{"formula": "ZnCd₃S₄", "sg": "P4̄3m, cubic", "case": "Cdᵢ center, defect formation energy minimized over growth conditions", "xc": "r2SCAN with HSE06 band edges", "remark": "further charges may be stable", "energy of formation for net charge +2 with the electron chemical potential at the VBM [eV]": -1.74, "energy of formation for net charge +1 with the electron chemical potential at the VBM [eV]": 0.47}